Simulation summary

## NiWO4 (P2/c)
r2SCAN+U results
volumetric mass density: 7.91 g/cm3
energy relative to competing phases: -62 meV/atom

## K4Na2O6 (Pbca, no. 61)
HSE06+D3 results
heat of formation: -1.2 eV per atom

## (1 0 1)-oriented InRa2Sb2F surface (P4_2/mcm, no. 132)
r2SCAN results
γ_surf: 0.5 J/m^2

## ZrPtBa3Se4S2 (Cc, no. 9), K incorporated on the Ba sublattice
the study of a defect (r2SCAN, against HSE06's band edges, with one trapped carrier's self-interaction removed) results
defect formation enthalpy at mid-gap EF under the growth conditions most favourable to the defect: 0.31 eV